DFT results

## RhGe on InAlP2(001)
r2SCAN with HSE06 band edges results
remark: this method failed a lab check: a barrier's change between two contacts on one III–V crystal; this method failed a lab check: a barrier's change between two nitrides or other such compounds on Si or Ge
n-type Schottky barrier height: 1.18 eV
p-type Schottky barrier height: 1.05 eV

## ZnFe₂O₄(110) with a fcc Co(110) overlayer
r2SCAN+rVV10 with HSE06 band edges results
remark: this method failed a lab check: a barrier's change between two metals on one substrate
n-type Schottky barrier height: 0.88 eV
p-type Schottky barrier height: 2.01 eV

## amorphous Sc0.8Zr0.2O0.97N0.42 on 4H-SiC
r2SCAN with hybrid band edges results
remark: a learned potential made the glass; this method failed a lab check: barrier for electrons
conduction band step from 4H-SiC to Sc₀.₈Zr₀.₂O₀.₉₇N₀.₄₂: -0.206 eV

## β-Ga₂O₃(100) contacted by Nb₆C₅
r2SCAN with HSE06 band edges results
remark: this method failed its lab check
n-type Schottky barrier height: 0.20 eV
p-type Schottky barrier height: 3.99 eV

## HfS₂(0001) with a Cr(111) overlayer
r2SCAN+rVV10 with HSE06 band edges results
remark: this method failed a lab check: a barrier's change between two metals on one substrate
n-type Schottky barrier height: 0.25 eV
p-type Schottky barrier height: 1.60 eV

## SiGe(001) contacted by LaPd₃
r2SCAN with HSE06 band edges results
remark: this method failed its lab check
n-type Schottky barrier height: 0.62 eV
p-type Schottky barrier height: 0.41 eV

## amorphous Si0.6Be0.4O1.6 on 4H-SiC
r2SCAN with hybrid band edges results
remark: a learned potential made the glass; this method failed a lab check: barrier for electrons
conduction band step from 4H-SiC to Si₀.₆Be₀.₄O₁.₆: 2.49 eV

## Si(110) contacted by V₃Si, with Te segregated at the interface
r2SCAN with HSE06 band edges results
remark: this method failed its lab check
n-type Schottky barrier height: 0.15 eV
p-type Schottky barrier height: 0.97 eV